{"formula": "Hf adatom on a free-standing 1H-MoSe2 monolayer with two neighbouring V_Se2 column vacancies, top and bottom Se missing in each", "xc": "HSE06+rVV10 on r2SCAN+rVV10 geometries", "remark": "not checked against measurements; leaving the opening costs more; at its deepest site the atom has taken the place of one Mo, which it pushed off", "out-of-plane migration barrier through the layer, starting at the deepest site [eV]": 1.71}
{"formula": "single Ga atom on Se-deficient freestanding monolayer InSe, one Se atom removed from the top surface", "xc": "rev-vdW-DF2 on r2SCAN+rVV10 geometries", "remark": "not checked against measurements; a lower state that displaces an atom of the sheet isn't counted", "out-of-plane migration barrier through the layer, starting at the deepest site [eV]": 1.34}
{"formula": "single Ga atom on free-standing monolayer 1H-MoTe2 with a single Mo vacancy", "xc": "r2SCAN+rVV10", "remark": "not checked against measurements; the highest hop lies on one face, not in the crossing; assumes that the spin changes freely; leaving the opening costs more", "out-of-plane migration barrier through the layer, starting at the deepest site [eV]": 2.07}
{"formula": "one Cd atom on free-standing monolayer 1H-MoTe2 with two Te vacancies, one in each face and as close as they can be", "xc": "RPBE on r2SCAN+rVV10 geometries", "remark": "not checked against measurements; may not be converged; at its deepest site the atom has taken the place of one Mo, which it pushed off", "out-of-plane migration barrier through the layer, starting at the deepest site [eV]": 0.73}
{"formula": "one In atom on free-standing pristine monolayer 1H-WSe2", "xc": "RPBE on r2SCAN+rVV10 geometries", "remark": "not checked against measurements", "out-of-plane migration barrier through the layer, starting at the deepest site [eV]": 6.10}
{"formula": "Cr adatom on a free-standing 1H-MoSe2 monolayer with two neighbouring V_Se2 column vacancies, top and bottom Se missing in each", "xc": "rev-vdW-DF2 on r2SCAN+rVV10 geometries", "remark": "not checked against measurements; assumes that the spin changes freely; leaving the opening costs more", "out-of-plane migration barrier through the layer, starting at the deepest site [eV]": 0.03}